Zn on Ru's site in hcp Ru [P63/mmc] was studied in r2SCAN (remark: the same calculation in PBEsol missed its lab check), where its V_rel equals 0.3 Å³, its biaxial strain coefficient of the formation energy, (001) plane, tensile strain positive equals 20 meV/% and its formation energy change per unit tensile strain under [100] uniaxial stress equals 7 meV/%.